crystal; space group; case; method; remark; result; lab value
CuBS2; Cmc21; interstitial H; a hydrogen-like model (on r2SCAN+rVV10's band mass); a hydrogen-like estimate; "deepest defect energy level (above the VBM or below the CBM, whichever is closer) 0.15 eV; acceptor level position above Ev 0.15 eV"; -
barium tin oxide (Ba5Sn2O9); C2, #5; -; HSE06; -; computed band gap 4.11 eV; -
intermetallic Li5NiCu2Sn3; I-4m2, #119; -; r2SCAN; -; cell volume per atom 15.9 Å3/atom; -
In2SbSeS; P-3m1, #164; -; r2SCAN+rVV10; -; E_form -0.52 eV atom⁻¹; -
SrSiO2(OH)2; Fdd2; -; r2SCAN; -; cell volume per atom 10.8 Å3/atom; -
manganese aluminum; Pmma, #51; -; r2SCAN; -; "highest magnetic moment on any atom 3.27 μB; μ_0M_s 0.00 T; absolute spin polarisation at the Fermi level 0.00 %; energetic preference for ferromagnetism over the lowest-lying alternative ordering -38 meV per magnetic atom"; "MnAl (L1_0, P4/mmm): saturation magnetisation = 0.704 T (298 K); MnAl (τ, P4/mmm): ordered moment = 1.94 μB (for Mn)"
AuSbF6; P-1, #2; -; r2SCAN+rVV10; -; computed band gap 1.62 eV; -
Lu6Fe4Pd5; Cmmm; (110) surface; r2SCAN; -; surface energy γ 1.56 J/m2; -
potassium iridium oxide (KIrO2); R-3m, #166; -; r2SCAN; -; bulk modulus B 135 GPa; -
lanthanum lead oxide (La5Pb3O); I4/mcm, #140; -; r2SCAN; -; cell volume per atom 31.6 Å3/atom; -
Na2B5C2N3; C2221, #20; -; r2SCANh; -; total magnetic moment per atom 0.00 μ_B/atom; -
intermetallic ScGa3Al2; P-4m2, #115; (112) facet; r2SCAN; -; surface energy γ 0.90 J/m2; -
sodium silver aluminum oxide (Na3AgAl4O8); P-4, #81; (110) facet; r2SCAN; -; surface energy γ 1.60 J/m2; -
lithium copper indium sulfide (Li8Cu7In16S32); P-4, #81; spin-restricted; r2SCAN; -; E_form -0.88 eV atom⁻¹; -
iron trigallide; P42/mnm, #136; -; r2SCAN; -; "crystal density 7.08 g/cm³; signed distance to the hull of all other phases (positive above) -18 meV/atom; energy of cohesion 3.40 eV atom⁻¹"; -
BaLaZr3Os2SnS; P4/nmm, #129; -; r2SCAN; the magnetic order is undecided; "highest magnetic moment on any atom 0.25 μB; μ_0M_s 0.00 T; absolute spin polarisation at the Fermi level 37 %; energetic preference for ferromagnetism over the lowest-lying alternative ordering -6 meV per magnetic atom"; -